Computed values

Q: What does SG4 give for tetragonal Al2B3N5 (space group #119) (under 2 GPa pressure)?
A: The mean electronic dielectric constant ε∞ is 4.828, the direction-averaged n(0) is 2.197 and the ne − no is -0.022.

Q: What does r2SCAN+D3(BJ)-ATM give for tetragonal bismuth orthoniobate (BiNbO4) (space group #88)?
A: The mean electronic dielectric constant ε∞ is 5.852, the direction-averaged n(0) is 2.419 and the ne − no is -0.130.

Q: What does DFT (PBEsol) give for Cs2Se (space group Fdd2)?
A: The mean electronic dielectric constant ε∞ is 3.978, the direction-averaged n(0) is 1.994 and the min. optical phonon freq. at Γ (imag. as negative) is 14.56 1/cm.

Q: What does r2SCAN meta-GGA give for monoclinic Li3Tl2Br5 (space group #12)?
A: The mean electronic dielectric constant ε∞ is 3.686 and the direction-averaged n(0) is 1.920.

Task: estimate the DFT (PBEsol) result for FrCs5H2F4 (space group C2/m).
Answer: mean electronic dielectric constant ε∞ 2.705 and direction-averaged n(0) 1.645

Experimentally, ZnGeN2 (Pna21) has a refractive index of 2.34 (film, at 632.8 nm, in the basal plane, TM guided mode, assumed to be n_y).
Q: What does SG4 give for orthorhombic zinc germanium dinitride (space group #33) (uniaxially strained by +2% along [100])?
A: The mean electronic dielectric constant ε∞ is 6.112 and the direction-averaged n(0) is 2.472.

Q: What does r2SCAN meta-GGA give for rhombohedral Ba3TaNbO8 (space group #160)?
A: The mean electronic dielectric constant ε∞ is 3.510 and the direction-averaged n(0) is 1.873.

Task: estimate the DFT (PBEsol) result for tetragonal Ca4ScGa5O13 (space group #82) (remark: doubtful: the cells may differ in a second way, such as a distortion that only some of them made, so their differences needn't come from the stated change).
Answer: mean electronic dielectric constant ε∞ 3.238

Q: What does DFT (PBEsol) give for monoclinic Cs2GeSeTe (space group #11) (remark: doubtful)?
A: The mean electronic dielectric constant ε∞ is 6.167 and the direction-averaged n(0) is 2.483.

Q: What does DFT (PBEsol) give for Ga2AlBP4 (space group Amm2) (remark: doubtful)?
A: The mean electronic dielectric constant ε∞ is 10.54 and the direction-averaged n(0) is 3.247.

Task: estimate the DFT (PBEsol) result for orthorhombic AgAlSeS (space group #24).
Answer: mean electronic dielectric constant ε∞ 6.713 and direction-averaged n(0) 2.591

Task: estimate the DFT (PBEsol) result for hexagonal BaCa5Sr2Ta4O18 (space group #174).
Answer: mean electronic dielectric constant ε∞ 3.705, direction-averaged n(0) 1.925 and ne − no -0.139